First-principles data

r2SCAN meta-GGA run on amorphous In-Zn oxide (In:Zn = 5:1), O atom (bonded to 3 In; 3.97 Å from the defect) at an O vacancy (charge +2; the missing O was bonded to 3 In and 1 Zn; nearest metals Zn at 1.3 Å, In at 2.3 Å, In at 2.4 Å, In at 2.9 Å and Zn at 3.2 Å) (remark: not checked against measurements; a learned potential made the glass; includes a lasting rearrangement of the glass; without the cell's charged background, about 0.2 eV higher per unit of positive charge; with the core hole its sign may differ) finished: initial-state contribution to the O 1s binding energy shift from the average over O atoms in the defect-free film = -0.17 eV, defect-induced initial-state shift in the O 1s binding energy of the same atom = -0.33 eV
r2SCAN meta-GGA run on amorphous phase of In-Ga-Zn-O with 2:1:3 cation stoichiometry, O atom (neighbours In at 2.14 Å (which has 5 O), In at 2.24 Å (6 O), In at 2.26 Å (5 O), In at 2.30 Å (6 O)), defect-free quenched configuration #4 (remark: not checked against measurements; a learned potential made the glass) finished: initial-state contribution to the O 1s binding energy shift from the average over O atoms in the defect-free film = 0.15 eV